Simulation summary

PBEsol predicts that Ba2Y2Ge2O [I4/mmm] has an E_form of -1.45 eV atom⁻¹.
r2SCAN+D3(BJ)-ATM predicts that monoclinic YSc3Al4N8 [#8] has an E_form of -1.66 eV atom⁻¹.
PET-OMat-S (machine-learned potential) predicts that monoclinic Hf3ZrN4 [#15] has an E_form of -1.82 eV atom⁻¹.
LDA gives a free-standing 2D crystal of monoclinic Ti2TeSe6 [#12] (1 layer) (remark: doubtful: it includes the strain energy of another functional's geometry) an E_form of -0.66 eV atom⁻¹.